DFT results

Task: estimate the DFT-PBEsol result for Vac$_\text{Ru}^{0}$ in Ru-Cu-Al compound RuCuAl$_4$ [R$\bar{3}$m, no. 166] (24-atom supercell, referenced to the pure elements).
Answer: energy of formation 1.54 eV

Q: What does r2SCAN+D3(BJ) give for Vac$_\text{Be}^{0}$ in SiS2-type beryllium bromide (supercell of 30 atoms, under bromine-rich conditions)?
A: The energy of formation is 0.88 eV.

Task: estimate the MACE-MPA-0+D3(BJ) (machine-learned potential) result for H$_\text{i}^{0}$ in BiSbSeTe$_2$ [Cm, no. 8] (30-atom supercell, referenced to the pure elements).
Answer: energy of formation 0.76 eV

Task: estimate the PET-OMat-S (machine-learned potential) result for a neutral Cd vacancy (site 2 of 6) in Cd6SSe2Te3 [P3m1] (36-atom cell, from the pure elements).
Answer: energy of formation 2.68 eV

Q: What does SCAN give for Vac$_\text{S}^{0}$ (next to 3 Sn) in titanium tin sulfide TiSn$_3$S$_8$ [R$\bar{3}$m, no. 166] (24-atom supercell, referenced to the pure elements) (remark: doubtful: it includes the strain energy of another functional's geometry)?
A: The energy of formation is 1.34 eV.

Task: estimate the DFT (r2SCAN) result for a neutral Cd-on-Zn antisite in Cd3Zn2O5 [R-3m] (30-atom cell, from the pure elements) (remark: doubtful: it includes the strain energy of another functional's geometry).
Answer: energy of formation 0.64 eV

Task: estimate the DFT-PBE result for Y$_\text{Sc}^{0}$ in scandium yttrium oxide ScYO$_3$ [C2/m, no. 12] (30-atom supercell, referenced to the pure elements) (remark: doubtful: it includes the strain energy of another functional's geometry).
Answer: energy of formation 0.35 eV

Q: What does PET-OMat-S (machine-learned potential) give for a neutral Ga vacancy (3-fold site) in Ga2NAs [P3m1] (36-atom cell, from the pure elements)?
A: The energy of formation is 1.18 eV.

Task: estimate the DFT-PBE result for Vac$_\text{O}^{0}$ (next to 1 Cu) in distrontium cuprate [Immm, no. 71] (30-atom supercell, referenced to the pure elements).
Answer: energy of formation 3.59 eV

Task: estimate the DFT-PBE result for Sb$_\text{i}^{0}$ in PbSb2O6-type strontium metaantimonate [P$\bar{3}$1m, no. 162] (27-atom supercell, referenced to the pure elements).
Answer: energy of formation 3.54 eV

Q: What does r2SCAN+D3(BJ)-ATM give for In$_\text{Ag}^{0}$ (site 1 of 4) in Ag-In-Sn compound Ag$_6$InSn [Pmm2, no. 25] (32-atom supercell, referenced to the pure elements) (remark: doubtful)?
A: The energy of formation is -0.19 eV.

Q: What does PET-MAD-S 1.6 (machine-learned potential) give for N$_\text{i}^{0}$ in titanium iridium oxide TiIrO$_4$ [Cmmm, no. 65] (24-atom supercell, referenced to the pure elements)?
A: The energy of formation is 3.58 eV.

Q: What does DFT (r2SCAN) give for Cd$_\text{i}^{0}$ in Cd$_5$Hg$_2$SeTe$_6$ [Imm2, no. 44] (28-atom supercell, referenced to the pure elements)?
A: The energy of formation is 1.13 eV.

Task: estimate the DFT-PBEsol result for Vac$_\text{P}^{0}$ in Al$_3$NPSb [Cm, no. 8] (36-atom supercell, referenced to the pure elements).
Answer: energy of formation 2.55 eV

Q: What does DFT-PBEsol give for Vac$_\text{O}^{0}$ (site 5 of 9) in lead titanium tin oxide Pb$_3$Ti$_2$SnO$_9$ [Pm, no. 6] (30-atom supercell, referenced to the pure elements)?
A: The energy of formation is 4.95 eV.

Task: estimate the DFT (r2SCAN) result for Si$_\text{Mg}^{0}$ in MgZnSiO$_4$ [Imma, no. 74] (28-atom supercell, referenced to the pure elements).
Answer: energy of formation 5.31 eV